wurtzite GaN with Mg on 25% of the cation sites and Ge on 25% of the cation sites, stress-free, one quasi-random Ga24Mg12Ge12N48 cell, lowest unconstrained path found for polarization reversal in 48 formula units
functional: r²SCAN+rVV10
remark: not checked against measurements
polarisation switching barrier: 105.6 meV per formula unit

reaction H2* → 2 H* on Al-terminated RuAl(100) precovered with 20.5 H per nm², lateral cell area: 1.07 nm²
functional: r²SCAN+rVV10//rev-vdW-DF2
remark: not checked against measurements
ΔE_r (each adsorbed species calculated separately): 0.52 eV

*SiCl3N(CH3)2 → *SiCl2N(CH3)2 + *Cl on the Si/Ti-terminated Ti5Si3(0001) facet
functional: rev-vdW-DF2
remark: the program warned about an electronic state; the saddle is mainly another motion than the bond's breaking
Si-Cl bond length in the transition state (breaking bond): 2.10 Å
magnitude of the TS imaginary frequency with the slab atoms held fixed: 96 cm^-1
Bader charge on the adsorbate in the transition state (net): -0.20 e
zero-point vibrational energy correction to the forward reaction barrier: -0.02 eV

cubic SrTiO3 (Pm-3m) doped with F on 1.23% of the O sites (6.2×10²⁰ cm⁻³), periodically repeated neutral dopants, lattice constants fixed at the undoped r2SCAN values, no SOC
functional: r2SCAN meta-GGA
remark: not checked against measurements; forms that distort the whole host were lower
v_doped/v_undoped (band velocity at the Fermi surface, supercell folding corrected): 0.97
spectral weight of the band crossing E_F after unfolding: 98 %
site-projected band weight on F (Fermi surface): 0.0 %
contribution of the replaced host atom to the band at the Fermi surface before doping: 0.0 %

3C-SiC, N_{C}-B_{C}, 3C polytype, charge +1, spin 1/2, about Cs symmetry, nucleus: Si with 2 C at 1.87 Å, 1 B at 1.91 Å and 1 N at 1.92 Å, 1.91 Å from the atom with the most spin
functional: r²SCAN on HSE06 geometries
net spin within the atom's Voronoi cell: 0.000 electrons

the reaction Al(acac)Cl* → Al(acac)* + Cl* on Al/Cu-terminated θ-CuAl2(101), acac: acetylacetonate
functional: rev-vdW-DF2
Al-Cl bond length in the transition state (breaking bond): 3.06 Å
magnitude of the TS imaginary frequency with the slab atoms held fixed: 42 cm^-1
Bader charge on the adsorbate in the transition state (net): 0.08 e
zero-point vibrational energy correction to the forward reaction barrier: 0.01 eV

HfC (Fm-3m, #225), Zr_{Hf} center
functional: optB86b-vdW on r²SCAN geometries
remark: not checked against measurements
defect formation energy of dissolved Zr, chemical potentials fixed by bulk Zr and bulk Hf: 0.14 eV

gaseous Ni(PF3)2, name: bis(trifluorophosphine)nickel
functional: binary-encounter-Bethe (BEB) theory on G0W0 levels//ωB97X-D3(BJ)
remark: not checked against measurements
total electron impact ionisation cross-section at 70 eV: 15.6 Å²
total electron impact ionisation cross-section at 100 eV: 16.7 Å²
total electron impact ionisation cross-section at 200 eV: 15.5 Å²
total electron impact ionisation cross-section at 500 eV: 10.5 Å²
total electron impact ionisation cross-section at 1000 eV: 6.77 Å²

amorphous In-Ga oxide (In:Ga = 1:5), Ga atom (bonded to 4 O at 1.82 to 1.88 Å), defect-free, quenched sample 6
functional: LAK on r²SCAN geometries
remark: such values missed their lab check; a learned potential made the glass; the sign means little, as η is near 1
gallium-71 quadrupolar coupling C_Q: 12.9 MHz

MoOF4 adsorbed on O-precovered Mo(110) with 10.7 O atoms per nm², lateral cell area: 1.12 nm²
functional: r²SCAN+rVV10//rev-vdW-DF2
remark: the same calculation in rev-vdW-DF2 missed its lab check on clean surfaces; the layer rearranges into a higher form than its reference, and a lower one may exist; an adsorbed state may be short-lived; the layer has a lower arrangement that the search missed
surface binding energy of the adsorbate, E_b (negative if bound): -2.13 eV

In-Ga-Zn oxide (amorphous, 2:1:3 metal atomic ratio), O atom (neighbours Ga at 1.91 Å (which has 4 O), Zn at 2.02 Å (4 O), Zn at 2.07 Å (4 O), In at 2.21 Å (6 O)), no defects, quench #3
functional: LAK ΔSCF on r²SCAN geometries
remark: not checked against measurements; a learned potential made the glass
O 1s binding energy relative to the average for oxygen in the defect-free film: 0.18 eV

am-HfO2 with a surface F concentration of 6.7 at./nm², C atom (bonded to H, 2 C and Ru; one of 10 alike) of intact adsorbed RuCp2, θ = 0.84 nm⁻²
functional: r²SCAN ΔSCF on r²SCAN+rVV10 geometries
remark: its lab check passed, but had no case like this; one small patch, and a learned potential made the glass; the surface is metastable, as it has a lower form
binding energy E_b of the carbon 1s level with respect to the vacuum level of the surface without adsorbates (calibrated to one measured line): 290.53 eV

Cl dopant at the O site of amorphous In-Ga-O with cation ratio In:Ga = 2:1, at an O site with original bond lengths of 1.86 and 1.94 Å (Ga–O) and 2.26 Å (In–O)
functional: HISS
remark: a learned potential made the glass; not checked against measurements; one site in one model; includes a lasting rearrangement of the glass
reaction energy for filling the oxygen vacancy with ½Cl2 (charge state +2 → +1, Fermi level at the CBM, negative if favorable): -1.30 eV

clean Ni(111) single-crystal surface, ordered monolayer of the thiol C6HF5S (R-SH → RS* + ½ H2, R = pentafluorophenyl), areal density 3.21 nm⁻², 2-molecule supercell
functional: rev-vdW-DF2
remark: this kind of calculation missed its lab check; such tilts were far too large
average inclination of the tails to the substrate normal: 44 °

interstitial N near the interface of SiO2 on Si3N4, 3.1 Å into the amorphous Si3N4 from interface 1, bonded to 1 N + 2 Si at charge +1, bonded to 3 Si at charge -3
functional: TASK
remark: one site in one model; a metastable level in HSE06; the same calculation in HSE06 missed its lab check
-1/-2 CTL referenced to the VBM of amorphous Si3N4: 2.45 eV
-2/-3 CTL referenced to the VBM of amorphous Si3N4: 2.68 eV

aqueous H2O2/F⁻ oxidation of the edge SiH(OH)-Si bond on an H-terminated Si10 cage representing Si(100), nonconcerted oxidation, 3 additional explicit H₂O, 1 M preformed etchant complex
functional: PBE0-D3(BJ)/SMD//B3LYP-D4
remark: this method missed its lab check
maximum Gibbs energy rise from the reactants or any minimum to a later transition state at 25 °C: 61.7 kJ/mol
log10 of the reaction rate per bond in 1/s from the Eyring equation at 25 °C with the preassociated etchant complex at 1 M: 2.0

Si nitride Si-N bond cleavage by OH⁻ (Si(OH)3-NHSiH3 cluster, aqueous phase), 2 extra explicit H2O, [etchant] = 1 M, associative pathway
functional: LC-ωPBE-D3(BJ)/SMD//B3LYP-D4
remark: this method missed its lab check; the change with temperature is unreliable; ωB97M-V's Si-N barriers are far below those from measured etch rates
log10 of the Eyring rate constant per bond (s⁻¹) at 80 °C and 1 M etchant: 4.9

ZnO, Mg_{Zn}-Cu_{Zn}, charge +1, spin 1, about C1 symmetry, nucleus: Zn with 4 O at 1.95 to 2.04 Å, 3.31 Å from the atom with the most spin
functional: DD-PBE0 on HSE06 geometries
⁶⁷Zn electric quadrupole coupling e²qQ/h: 12.3 MHz
net spin within the atom's Voronoi cell: 0.003 electrons

SiH3(NMe2) adsorbed on AlN(10-10), with one F on each top Al and one H on each top N, coverage 1.08 per nm², intact
functional: r²SCAN+rVV10
net atoms-in-molecules (Bader) charge on the adsorbate: 0.05 e
vacuum level shift ΔE_vac due to adsorption: -0.35 eV

CFO adsorbed on the Rh (100) facet
functional: optB88-vdW//rev-vdW-DF2
remark: the same calculation in rev-vdW-DF2 missed its lab check
ΔE_form (ref. H2O(g), CH4(g), HF(g), H2(g)): 1.18 eV

the gas-phase dissociative ionization e⁻ + Co(NH2)(iPr-amd) → Co(NH2) + iPr-amd⁺ (rearranged) + 2 e⁻, iPr-amd: N,N'-diisopropylacetamidinato
functional: B2GP-PLYP-D3(BJ)//ωB97X-D3(BJ)
remark: not checked against measurements
thermochemical onset at 0 K: 9.76 eV

clean Ag(111) single-crystal surface, ordered monolayer of the carboxylic acid C13H10O2 (R-COOH → RCOO* + ½ H2, R = biphenyl-4-yl), areal density 3.97 nm⁻², 2-molecule supercell
functional: rev-vdW-DF2
remark: this kind of calculation missed its lab check
d_SAM (top uncoated-surface atom to top adsorbate atom, excl. H): 10.7 Å

amorphous phase of SrTiO3, reaction Sr-O + NH3 → Sr-NH2 + H-O of one molecule with one Sr-O bond, at one 2.61 Å Sr–O bond chosen for a low-energy product, with the attacked Sr bonded to 8 O and the leaving O bonded to 1 Ti and 3 Sr at 87°, 104° and 159° to the bond
functional: rev-vdW-DF2 on r²SCAN+rVV10 geometries
remark: not checked against measurements; a learned potential made the glass; other bonds change too; the search is unsure in glasses with a metal
reactant complex energy with respect to the isolated molecule and the empty glass: 0.33 eV

diamond cubic Si (Fd-3m), Zn on Si's site next to interstitial Co, in its lowest form at each charge
functional: HSE06 hybrid DFT
remark: the spin is unsure
(0/-) thermodynamic transition level above the valence band edge: 0.38 eV
d(E_T − E_V)/dp, 0/-1 level: -4 meV/GPa
d[E_C − ε(0/-1)]/dP: -14 meV/GPa